According to r2SCAN, an ultrathin sheet of W2Zr2S6TeSe (remark: doubtful: it includes the strain energy of another functional's geometry) has an energy of mixing from WZrS3Se and WZrS3Te as such sheets of -0.966 meV/atom.